Simulation summary

Formula  System  Functional  Remark  Mean length of the stretching bonds [Å]
Si(100)-(2×1), with one NH2 and one H on each dimer, and every NH2 on the same side of the row  band of the symmetric N-H stretch of NH2 bonded to Si (3 modes per cell) at the reacting site before the step N-H* + SiMe3(NMe2) → N-SiMe3* + HNMe2, 1.2 nm² cell  DFT (PBEsol)  -  1.024
alpha-cristobalite SiO2 (101) surface carrying 4.9 × 10¹⁴ single silanols/cm²  band of the O-H stretch of weakly hydrogen-bonded OH bonded to Si (2 modes per cell) at the reacting site after the step O-H* + Si(nPr)Cl3 → O-Si(nPr)Cl2* + HCl, in-plane cell area of 1.6 nm²  rev-vdW-DF2  the product may have lower forms  0.976
(0001) surface of β-Si3N4 bearing 6.0 NH2 and 6.0 NH per square nanometer  band of the N-H stretch of weakly hydrogen-bonded NH bonded to two Si (2 modes per cell) at the reacting site before the step N-H* + MoCl5 → N-MoCl4* + HCl, in-plane cell area of 1.5 nm²  DFT (PBEsol)  -  1.040